Simulation summary

We ran DFT-r2SCAN on amorphous indium gallium zinc oxide (In:Ga:Zn = 3:1:1 in atomic ratio) with interstitial hydrogen (charge +1, as a hydroxyl whose O is bonded to Ga at 1.99 Å, In at 2.21 Å, In at 2.51 Å, with the next O 1.97 Å from H) (remark: a learned potential made the glass; this method's wavenumbers just missed their lab check) and found that its harmonic vibrational frequency of the O-H stretch is 3408 cm^-1, its d(O–H) is 0.982 Å and its Bader charge on H is 0.61 e.

We ran DFT-r2SCAN on interstitial H in a-InGaZnO4 at a reduced density of 5.24 g/cm³ (charge -1, as a hydroxyl whose O is bonded to Zn at 2.00 Å, In at 2.14 Å, with the next O 3.34 Å from H) (remark: a learned potential made the glass; this method's wavenumbers just missed their lab check) and found that its harmonic vibrational frequency of the O-H stretch is 3802 cm^-1, its d(O–H) is 0.963 Å and its Bader charge on H is 0.58 e.

We ran DFT-r2SCAN on H at an interstitial site in amorphous Ga-Zn oxide (Ga:Zn = 5:1 at. ratio) (charge -1, as a hydroxyl whose O is bonded to Ga at 1.91 Å, Zn at 1.91 Å, with the next O 1.81 Å from H) (remark: a learned potential made the glass; this method's wavenumbers just missed their lab check) and found that its harmonic vibrational frequency of the O-H stretch is 3478 cm^-1, its d(O–H) is 0.977 Å and its Bader charge on H is 0.61 e.

When H interstitial in amorphous In2O3 (charge -1, as a hydroxyl whose O is bonded to In at 2.15 Å, In at 2.20 Å, In at 2.29 Å, with the next O 1.97 Å from H) is calculated with DFT-r2SCAN (remark: a learned potential made the glass; this method's wavenumbers just missed their lab check), the harmonic vibrational frequency of the O-H stretch is 3446 cm^-1, the d(O–H) is 0.978 Å and the Bader charge on H is 0.60 e.

When amorphous indium gallium zinc oxide (In:Ga:Zn = 1:1:4 in atomic ratio) with interstitial hydrogen (charge +1, as a hydroxyl whose O is bonded to Zn at 2.03 Å, Zn at 2.06 Å, In at 2.33 Å, with the next O 1.7 Å from H) is calculated with DFT-r2SCAN (remark: a learned potential made the glass; this method's wavenumbers just missed their lab check), the harmonic vibrational frequency of the O-H stretch is 3078 cm^-1, the d(O–H) is 0.997 Å and the Bader charge on H is 0.60 e.

When amorphous indium gallium zinc oxide (In:Ga:Zn = 2:1:2 in atomic ratio) with interstitial hydrogen (charge +1, as a hydroxyl whose O is bonded to In at 2.12 Å, Zn at 2.15 Å, In at 2.34 Å, with the next O 1.58 Å from H) is calculated with DFT-r2SCAN (remark: a learned potential made the glass; this method's wavenumbers just missed their lab check), the harmonic vibrational frequency of the O-H stretch is 2886 cm^-1, the d(O–H) is 1.005 Å and the Bader charge on H is 0.63 e.

We ran DFT-r2SCAN on H at an interstitial site in amorphous Ga-Zn oxide (Ga:Zn = 2:1 at. ratio) (charge -1, as a hydroxyl whose O is bonded to Ga at 1.86 Å, Ga at 1.93 Å, with the next O 1.66 Å from H) (remark: a learned potential made the glass; this method's wavenumbers just missed their lab check) and found that its harmonic vibrational frequency of the O-H stretch is 3129 cm^-1, its d(O–H) is 0.994 Å and its Bader charge on H is 0.64 e.

When amorphous indium gallium zinc oxide (In:Ga:Zn = 3:2:1 in atomic ratio) with interstitial hydrogen (charge +1, as a hydroxyl whose O is bonded to Ga at 1.93 Å, In at 2.33 Å, In at 2.60 Å, with the next O 2.23 Å from H) is calculated with DFT-r2SCAN (remark: a learned potential made the glass; this method's wavenumbers just missed their lab check), the harmonic vibrational frequency of the O-H stretch is 3623 cm^-1, the d(O–H) is 0.973 Å and the Bader charge on H is 0.59 e.

When amorphous indium gallium zinc oxide (In:Ga:Zn = 2:1:3 in atomic ratio) with interstitial hydrogen (charge -1, as a hydroxyl whose O is bonded to Zn at 1.99 Å, Zn at 2.02 Å, Zn at 2.02 Å, with the next O 1.61 Å from H) is calculated with DFT-r2SCAN (remark: a learned potential made the glass; this method's wavenumbers just missed their lab check), the harmonic vibrational frequency of the O-H stretch is 2994 cm^-1, the d(O–H) is 1.001 Å and the Bader charge on H is 0.60 e.

We ran DFT-r2SCAN on amorphous indium gallium zinc oxide (In:Ga:Zn = 2:3:1 in atomic ratio) with interstitial hydrogen (charge -1, as a hydroxyl whose O is bonded to In at 2.11 Å, In at 2.46 Å, In at 2.51 Å, with the next O 2.03 Å from H) (remark: a learned potential made the glass; this method's wavenumbers just missed their lab check) and found that its harmonic vibrational frequency of the O-H stretch is 3524 cm^-1, its d(O–H) is 0.977 Å and its Bader charge on H is 0.60 e.

When amorphous indium gallium zinc oxide (In:Ga:Zn = 4:2:3 in atomic ratio) with interstitial hydrogen (charge -1, as a hydroxyl whose O is bonded to Zn at 2.02 Å, Zn at 2.06 Å, In at 2.29 Å, with the next O 2.14 Å from H) is calculated with DFT-r2SCAN (remark: a learned potential made the glass; this method's wavenumbers just missed their lab check), the harmonic vibrational frequency of the O-H stretch is 3515 cm^-1, the d(O–H) is 0.978 Å and the Bader charge on H is 0.59 e.

When H at an interstitial site in amorphous Ga-Zn oxide (Ga:Zn = 1:1 at. ratio) (charge +1, as a hydroxyl whose O is bonded to Ga at 1.87 Å, Ga at 2.06 Å, with the next O 2.28 Å from H) is calculated with DFT-r2SCAN (remark: a learned potential made the glass; this method's wavenumbers just missed their lab check), the harmonic vibrational frequency of the O-H stretch is 3632 cm^-1, the d(O–H) is 0.972 Å and the Bader charge on H is 0.60 e.

When H at an interstitial site in amorphous In-Ga oxide (In:Ga = 1:2 at. ratio) (charge -1, as a hydroxyl whose O is bonded to Ga at 1.92 Å, In at 2.27 Å, with the next O 1.74 Å from H) is calculated with DFT-r2SCAN (remark: a learned potential made the glass; this method's wavenumbers just missed their lab check), the harmonic vibrational frequency of the O-H stretch is 3431 cm^-1, the d(O–H) is 0.978 Å and the Bader charge on H is 0.60 e.

When interstitial H in amorphous In-Ga-Zn oxide (In:Ga:Zn = 3:1:2) (charge +1, as a hydroxyl whose O is bonded to In at 2.14 Å, In at 2.31 Å, In at 2.46 Å, with the next O 2.04 Å from H) is calculated with DFT-r2SCAN (remark: a learned potential made the glass; this method's wavenumbers just missed their lab check), the harmonic vibrational frequency of the O-H stretch is 3514 cm^-1, the d(O–H) is 0.977 Å and the Bader charge on H is 0.59 e.

We ran DFT-r2SCAN on H at an interstitial site in amorphous In-Ga oxide (In:Ga = 1:1 at. ratio) (charge +1, as a hydroxyl whose O is bonded to Ga at 2.10 Å, In at 2.19 Å, In at 2.28 Å, with the next O 2.02 Å from H) (remark: a learned potential made the glass; this method's wavenumbers just missed their lab check) and found that its harmonic vibrational frequency of the O-H stretch is 3566 cm^-1, its d(O–H) is 0.975 Å and its Bader charge on H is 0.60 e.

We ran DFT-r2SCAN on H at an interstitial site in amorphous In-Ga oxide (In:Ga = 1:5 at. ratio) (charge +1, as a hydroxyl whose O is bonded to Ga at 1.87 Å, Ga at 1.89 Å, with the next O 1.72 Å from H) (remark: a learned potential made the glass; this method's wavenumbers just missed their lab check) and found that its harmonic vibrational frequency of the O-H stretch is 3222 cm^-1, its d(O–H) is 0.989 Å and its Bader charge on H is 0.62 e.

When amorphous indium gallium zinc oxide (In:Ga:Zn = 2:2:1 in atomic ratio) with interstitial hydrogen (charge +1, as a hydroxyl whose O is bonded to Ga at 1.99 Å, In at 2.24 Å, In at 2.25 Å, with the next O 1.91 Å from H) is calculated with DFT-r2SCAN (remark: a learned potential made the glass; this method's wavenumbers just missed their lab check), the harmonic vibrational frequency of the O-H stretch is 3323 cm^-1, the d(O–H) is 0.988 Å and the Bader charge on H is 0.62 e.

We ran DFT-r2SCAN on interstitial H in amorphous In-Ga-Zn oxide (In:Ga:Zn = 1:2:1) (charge +1, as a hydroxyl whose O is bonded to Ga at 1.89 Å, Ga at 1.97 Å, with the next O 1.85 Å from H) (remark: a learned potential made the glass; this method's wavenumbers just missed their lab check) and found that its harmonic vibrational frequency of the O-H stretch is 3374 cm^-1, its d(O–H) is 0.984 Å and its Bader charge on H is 0.61 e.

We ran DFT-r2SCAN on H at an interstitial site in amorphous In-Zn oxide (In:Zn = 1:2 at. ratio) (charge +1, as a hydroxyl whose O is bonded to In at 2.09 Å, In at 2.17 Å, with the next O 1.81 Å from H) (remark: a learned potential made the glass; this method's wavenumbers just missed their lab check) and found that its harmonic vibrational frequency of the O-H stretch is 3412 cm^-1, its d(O–H) is 0.980 Å and its Bader charge on H is 0.61 e.

When amorphous indium gallium zinc oxide (In:Ga:Zn = 1:1:2 in atomic ratio) with interstitial hydrogen (charge +1, as a hydroxyl whose O is bonded to Ga at 1.91 Å, Zn at 2.00 Å, with the next O 2.6 Å from H) is calculated with DFT-r2SCAN (remark: a learned potential made the glass; this method's wavenumbers just missed their lab check), the harmonic vibrational frequency of the O-H stretch is 3728 cm^-1, the d(O–H) is 0.968 Å and the Bader charge on H is 0.60 e.

We ran DFT-r2SCAN on interstitial H in amorphous In-Ga-Zn oxide (In:Ga:Zn = 1:3:2) (charge -1, as a hydroxyl whose O is bonded to Ga at 2.05 Å, Zn at 2.11 Å, In at 2.34 Å, with the next O 1.94 Å from H) (remark: a learned potential made the glass; this method's wavenumbers just missed their lab check) and found that its harmonic vibrational frequency of the O-H stretch is 3388 cm^-1, its d(O–H) is 0.983 Å and its Bader charge on H is 0.60 e.

When interstitial H in amorphous In-Ga-Zn oxide (In:Ga:Zn = 2:1:1) (charge +1, as a hydroxyl whose O is bonded to In at 2.16 Å, In at 2.22 Å, with the next O 2.06 Å from H) is calculated with DFT-r2SCAN (remark: a learned potential made the glass; this method's wavenumbers just missed their lab check), the harmonic vibrational frequency of the O-H stretch is 3482 cm^-1, the d(O–H) is 0.980 Å and the Bader charge on H is 0.60 e.

We ran DFT-r2SCAN on H at an interstitial site in amorphous In-Ga oxide (In:Ga = 3:1 at. ratio) (charge +1, as a hydroxyl whose O is bonded to In at 2.25 Å, In at 2.25 Å, In at 2.63 Å, with the next O 2.11 Å from H) (remark: a learned potential made the glass; this method's wavenumbers just missed their lab check) and found that its harmonic vibrational frequency of the O-H stretch is 3607 cm^-1, its d(O–H) is 0.972 Å and its Bader charge on H is 0.57 e.

When amorphous indium gallium zinc oxide (In:Ga:Zn = 4:1:1 in atomic ratio) with interstitial hydrogen (charge +1, as a hydroxyl whose O is bonded to Zn at 2.08 Å, In at 2.17 Å, In at 2.31 Å, with the next O 1.64 Å from H) is calculated with DFT-r2SCAN (remark: a learned potential made the glass; this method's wavenumbers just missed their lab check), the harmonic vibrational frequency of the O-H stretch is 2860 cm^-1, the d(O–H) is 1.009 Å and the Bader charge on H is 0.61 e.

We ran DFT-r2SCAN on H at an interstitial site in amorphous Ga-Zn oxide (Ga:Zn = 1:2 at. ratio) (charge -1, as a hydroxyl whose O is bonded to Zn at 1.89 Å, Zn at 2.13 Å, with the next O 2.49 Å from H) (remark: a learned potential made the glass; this method's wavenumbers just missed their lab check) and found that its harmonic vibrational frequency of the O-H stretch is 3617 cm^-1, its d(O–H) is 0.967 Å and its Bader charge on H is 0.52 e.

When H at an interstitial site in amorphous In-Ga oxide (In:Ga = 2:1 at. ratio) (charge -1, as a hydroxyl whose O is bonded to In at 2.09 Å, In at 2.35 Å, In at 2.53 Å, with the next O 1.72 Å from H) is calculated with DFT-r2SCAN (remark: a learned potential made the glass; this method's wavenumbers just missed their lab check), the harmonic vibrational frequency of the O-H stretch is 3487 cm^-1, the d(O–H) is 0.974 Å and the Bader charge on H is 0.58 e.

When interstitial H in amorphous In-Ga-Zn oxide (In:Ga:Zn = 1:3:6) (charge -1, as a hydroxyl whose O is bonded to Ga at 1.90 Å, Zn at 2.08 Å, Zn at 2.18 Å, with the next O 1.69 Å from H) is calculated with DFT-r2SCAN (remark: a learned potential made the glass; this method's wavenumbers just missed their lab check), the harmonic vibrational frequency of the O-H stretch is 2959 cm^-1, the d(O–H) is 1.006 Å and the Bader charge on H is 0.63 e.

When H interstitial in amorphous Ga2O3 (charge -1, as a hydroxyl whose O is bonded to Ga at 1.90 Å, Ga at 2.04 Å, with the next O 1.53 Å from H) is calculated with DFT-r2SCAN (remark: a learned potential made the glass; this method's wavenumbers just missed their lab check), the harmonic vibrational frequency of the O-H stretch is 2955 cm^-1, the d(O–H) is 1.000 Å and the Bader charge on H is 0.62 e.